Compound & System & Theory & Remark & Result \\
\hline
gas-phase Ru(p-cymene)(chd) + OH ⟶ Ru(cyclo[C(CH(CH$_{2}$)(CH$_{3}$))CHCHC(CH$_{3}$)CHCH])(chd) + H$_{2}$O & chd: 1,3-cyclohexadiene, cymene: p-cymene & ωB97X-D3(BJ) & - & Hirshfeld charge on the Ru in the first product 0.32 e; O-H distance (new bond in the second product) 0.96 Å; O-H Mayer bond order (new bond in the second product) 1.00; Hirshfeld charge on the O in the second product -0.33 e \\
hydroxylated (001) face of monoclinic-phase ZrO$_{2}$ bearing 7.5 bridging OH groups per square nanometer & C atom (in C6H16HfN2; bonded to 3 H and C; C-C 1.52 Å) of the adsorbed product of the step O-H* + O-Hf(NEtMe)3* → (O)2Hf(NEtMe)2* + HNEtMe (earlier: Hf(NEtMe)4 binds at O-H and loses NEtMe as HNEtMe), coverage 0.93 per nm² & HSE06 ΔSCF on r2SCAN+rVV10 geometries & not checked against measurements; the product may have lower forms & core-level C 1s binding-energy shift (relative to C bonded to 3 H and C in gaseous Hf(NEtMe)4) 0.06 eV \\
reaction Al(EtCp)Cl* → Al(EtCp)* + Cl* on Al-terminated Ni2Al3(10-11) & - & harmonic transition-state theory on RPBE//rev-vdW-DF2 & - & log10 of the forward rate constant in s⁻¹ (200 °C) 13.0; log10 of the forward rate constant in s⁻¹ (300 °C) 13.1; log10 of the forward rate constant in s⁻¹ (400 °C) 13.1; log10 of the backward rate constant in s⁻¹ (300 °C, per site at unit coverages) 5.6 \\
monoclinic hafnium dioxide & Lu$_{\mathrm{Hf}}$-Li$_{\mathrm{i}}$ pair, in its lowest form at each charge & hybrid DFT (HSE06) & the supercell may bias an open shell's anisotropy; not checked against measurements & transition level above the valence band top at a hydrostatic volume change of -1.5% (+1/0) 0.269 eV; transition level above the valence band top at -2% biaxial strain in the (001) plane (+1/0) 0.305 eV; transition level above the valence band top at +2% biaxial strain in the (001) plane (+1/0) 0.338 eV; transition level above the valence band top at +1% strain under uniaxial stress along [100] (+1/0) 0.283 eV \\
reaction of SiF(NH$_{2}$)$_{3}$ with NH$_{3}$ to form Si(NH$_{2}$)$_{4}$ and HF in the gas phase & - & ωB97X-D3(BJ) & - & reaction entropy at 298 K and 1 bar -26.5 J/(mol K); zero-point contribution to the reaction enthalpy -2.1 kJ/mol \\
4H-silicon carbide & As$_{\mathrm{Si}}$-P$_{\mathrm{Si}}$ pair, in its lowest form at each charge & hybrid DFT (HSE06) & the pair may not be bound; not checked against measurements & change in formation energy at a hydrostatic volume change of -1.5% (charge +2, Fermi level at the valence band top) -11 meV; change in formation energy at a hydrostatic volume change of +1.5% (charge +2, Fermi level at the valence band top) 11 meV; change in formation energy at -2% biaxial strain in the (001) plane (charge +2, Fermi level at the valence band top) 135 meV; change in formation energy at +2% biaxial strain in the (001) plane (charge +2, Fermi level at the valence band top) 211 meV; change in formation energy at -1% strain under uniaxial stress along [100] in the most favourable orientation (charge +2, Fermi level at the valence band top) 128 meV; change in formation energy at +1% strain under uniaxial stress along [100] in the most favourable orientation (charge +2, Fermi level at the valence band top) 77 meV \\
BOC(CH$_{3}$)(CHC(CH$_{3}$)(O))_ad → acac_ad + B_ad on iridium (100) & acac: acetylacetonate & optB88-vdW//rev-vdW-DF2 & the same calculation in rev-vdW-DF2 missed its lab check; the barrier may be too low, as DFT didn't follow the whole path & activation barrier from the adsorbed reactant 1.19 eV \\
a-Ga-Zn-O (cation ratio Ga:Zn = 2:1) & O atom (bonded to 3 Ga; to 4 Ga without the defect; 3.99 Å from the defect) at an O vacancy holding one H (charge -1; as H on metal; the missing O was bonded to 2 Ga and 1 Zn; nearest metals Ga at 1.7 Å, Zn at 2.0 Å, Ga at 2.5 Å, Zn at 3.0 Å and Ga at 3.1 Å) & HSE06 on r2SCAN geometries & such values missed their lab check; a learned potential made the glass; metals trap two of the electrons & quadrupole coupling C_Q of ¹⁷O 5.00 MHz \\